Calculated properties

Within rev-vdW-DF2//r2SCAN+rVV10, an inhibitor layer of aniline (bound by aniline + OH* → C6H6N* + H2O) on hydroxyl-covered (-111) face of monoclinic-phase HfO2 with 2.3 singly coordinated and 2.3 bridging OH species per nm² (surface cell area 1.31 nm²) (remark: r2SCAN+rVV10 missed its lab check on layers' densities and losses) is found to have a ΔE per molecule added, θ = 0 → 0.8 nm⁻² of 0.24 eV.

Within transition-state theory on r2SCAN+rVV10, (2,4-dimethylpentadienyl)(ethylcyclopentadienyl)ruthenium adsorbed on a full inhibitor layer of acetylacetone (enol) (bound by Hacac → C5H7O2* + ½ H2; 2.7 per nm²), less one molecule per cell, on bare Cu(111) (1.48 nm² cell) (remark: not checked against measurements; with estimated vibrations) is found to have an Arrhenius E_a for molecular desorption at 250 °C of 1.03 eV, a log10(ν_des / s⁻¹) for desorption of the intact molecule at 250 °C of 18.9, a common logarithm of k_des in s⁻¹ for the molecularly adsorbed species leaving intact at 150 °C of 6.5, a common logarithm of k_des in s⁻¹ for the molecularly adsorbed species leaving intact at 250 °C of 8.9 and a common logarithm of k_des in s⁻¹ for the molecularly adsorbed species leaving intact at 350 °C of 10.5.